First-principles data

We ran r²SCAN-D4/SMD//B3LYP-D4 on the reaction SiH2(SiH3)-SiH3 + OH⁻ (Si-Si cleavage, aqueous, Si cluster model) (extra explicit waters: 3, etchant: 1 M, mechanism: associative) (remark: this method missed its lab check) and found that its Gibbs energy barrier at 25 °C (largest rise from the reactants or any minimum reached first) is 56.4 kJ/mol and its log10 of the Eyring rate per bond in s⁻¹ (25 °C, 1 mol/L of etchant) is 2.9. When the aqueous SiF3-CH(SiH3)2 + OH⁻ reaction (Si-C bond broken, SiC or SiCO cluster model) (extra explicit waters: 3, etchant: 1 M, mechanism: associative) is calculated with r²SCAN-D4/SMD//B3LYP-D4 (remark: this method missed its lab check), the Gibbs energy barrier at 25 °C (largest rise from the reactants or any minimum reached first) is 112.9 kJ/mol and the log10 of the Eyring rate per bond in s⁻¹ (25 °C, 1 mol/L of etchant) is -7.0. When the wet-etch step in which aqueous H2F3⁻ breaks the Si-H bond of the silicon model cluster Si(SiH3)3-H (extra explicit waters: 3, etchant: 1 M, mechanism: associative) is calculated with r²SCAN-D4/SMD//B3LYP-D4 (remark: this method missed its lab check), the Gibbs energy barrier at 25 °C (largest rise from the reactants or any minimum reached first) is 73.3 kJ/mol and the log10 of the Eyring rate per bond in s⁻¹ (25 °C, 1 mol/L of etchant) is 0.0. When the wet-chemical step in which aqueous HF2⁻ breaks the Si-Br bond on post-halogen-etch silicon (modeled as the cluster SiH(SiH3)2-Br) (extra explicit waters: 3, etchant: 1 M, mechanism: associative) is calculated with PBE0-D3(BJ)/SMD//B3LYP-D4 (remark: this method missed its lab check), the Gibbs energy barrier at 25 °C (largest rise from the reactants or any minimum reached first) is 65.4 kJ/mol and the log10 of the Eyring rate per bond in s⁻¹ (25 °C, 1 mol/L of etchant) is 1.3.